Simulation summary

Formula; Space group; System; Theory; Net spin on all the C atoms [electrons]; Net spin on all the F atoms [electrons]; Net spin on all the Si atoms [electrons]
4H-SiC; P63mc; C on Si's site next to F on C's site, 4H polytype, charge +2, spin 1/2, on the hexagonal site of Si and the quasi-cubic site of C, about Cs symmetry; r2SCAN on HSE06 geometries; 0.67; 0.03; 0.30